Simulation summary

WMn3Al4Si4 in P4/mmm; PBEsol+DMFT at 600 K with a fixed double counting; smaller of the magnetic-ion shares of the valence and conduction band edge states in DMFT, taken as 0 when no gap exists or a wide band sets it 0.00 %
AlVO(BO3) in Pnma; PBEsol+DMFT at 600 K; smaller of the magnetic-ion shares of the valence and conduction band edge states in DMFT, taken as 0 when no gap exists or a wide band sets it 16 %